Simulation summary

BEEF-vdW run on tetragonal W-Ru-Ni compound WRuNi2 (#123), neutral W vacancy, supercell size: 32 atoms finished: density of states within about 0.4 eV of the Fermi level = 0.898 states/eV per atom
HSEsol run on orthorhombic Ca-La-Zr compound CaLa13Zr2 (#38), middle pair (remark: doubtful: it includes the strain energy of another functional's geometry) finished: interaction energy of the pair (negative for attraction) = -0.102 eV